glassy Y0.79Al0.16La0.05O1.5 was studied in r²SCAN+rVV10 (remark: a learned potential made the glass; this method failed its lab check; its conductivities tend to be low), where its Allen-Feldman thermal conductivity at 300 K equals 0.891 W/(m K) and its thermal diffusivity at 300 K equals 0.386 mm²/s.
Within r²SCAN+rVV10, glassy C–H (91 at.% C and 9 at.% H, density 2.375 g/cm³) (remark: a learned potential made the glass; this method failed its lab check; its conductivities tend to be low) is found to have a Allen-Feldman thermal conductivity at 300 K of 1.71 W/(m K) and a thermal diffusivity at 300 K of 0.926 mm²/s.